Computed values

| formula | case | theory | remark | log10 of the bimolecular rate constant in cm³/(molecule·s) at 100 °C (high-pressure limit) | log10 of the bimolecular rate constant in cm³/(molecule·s) at 200 °C (high-pressure limit) | log10 of the bimolecular rate constant in cm³/(molecule·s) at 300 °C (high-pressure limit) | log10 of the bimolecular rate constant in cm³/(molecule·s) at 400 °C (high-pressure limit) |
|---|---|---|---|---|---|---|---|
| gas-phase reaction Hf(CH3O)(MeCp)2(CH3) + HOSiH2OSiH2OH → Hf(OSiH2OSiH2OH)(MeCp)2(CH3) + CH3OH | second reactant: a molecular model of a pair of neighbouring silanols; surface modeled: silica | transition-state theory with Eckart tunneling on PBE0-D3(BJ)//ωB97X-D3(BJ) | not checked against measurements; a proton relay through the neighboring OH wasn't searched, and can be far lower; overstated, as the saddle lies below the reactants | -15.0 | -15.7 | -16.2 | -16.4 |